DFT results

Al3PtIr2Zr3 in #189 | DFT (r2SCAN) | elastic modulus c11: 264 GPa | elastic modulus c12: 107 GPa | elastic modulus c13: 157 GPa | elastic modulus c33: 199 GPa | elastic modulus c44: 95.3 GPa
SnVLa in #129 | DFT (r2SCAN) | elastic modulus c11: 109 GPa | elastic modulus c12: 32.5 GPa | elastic modulus c13: 40.8 GPa | elastic modulus c33: 94.8 GPa | elastic modulus c44: 22.7 GPa | elastic modulus c66: 52.0 GPa